Calculated properties

* a free-standing (111) film of 6 cation layers cut from polar orthorhombic (Pca21) ZrO2, polar axis c, with 1 × (OH⁻ added on the positive face and H⁺ added on the negative face), doped with 2 La for Zr and 1 O vacancy per 46 Å² cell, dopants in the middle layers: r2SCAN+rVV10 (remark: not checked against measurements; the doped film is only metastable) E_sol (from h-La₂O₃, releasing m-ZrO₂) 0.429 eV per La
* free-standing (101) slab of tetragonal (P42/nmc) HfO₂ with 6 cation layers, indexed on a 3.6 × 3.6 × 5.2 Å cell, with 2 H2O taken up on each face, doped with 1 La for Hf and 1 interstitial H per 45 Å² cell, dopants in the middle layers: LDA on r2SCAN+rVV10 geometries (remark: not checked against measurements) dopant solution energy (H₂O and hexagonal La₂O₃ consumed, monoclinic HfO₂ formed) -0.038 eV per La